Simulation summary

* CH$_3$-terminated amorphous SiO$_2$ (4.1 Si-CH$_3$ nm⁻²), Cl atom (in ClF, which has no bond to the surface; bonded to F) of reacted ClF3 (split into ClF (with no bond to the surface), CH3F (with CH3 from the slab, with no bond to the surface) and F (on Si)), surface coverage 0.69 nm⁻²: r2SCAN ΔSCF on r2SCAN+rVV10 geometries (remark: not checked against measurements; one small patch, and a learned potential made the glass; other products may be lower; less sure, as electrons probably drifted into a level that the hole pulls down; a charge-transfer final state, so the main line may lie higher) XPS chemical shift of Cl 2p3/2 vs. Cl bonded to 3 F in ClF$_3$(g) -6.16 eV, Cl 2p3/2 core-level shift minus its initial-state part, relative to Cl bonded to 3 F in gas-phase ClF$_3$ -1.66 eV